{"compound": "F1 Pb2 Sb1", "space_group": "R-3m, #166", "method": "r²SCAN+rVV10", "density [g/cm³]": 9.07, "energy above competing phases [meV/atom]": 120, "cohesive energy [eV/atom]": 3.35, "states at Fermi level [per eV per atom]": 0.05}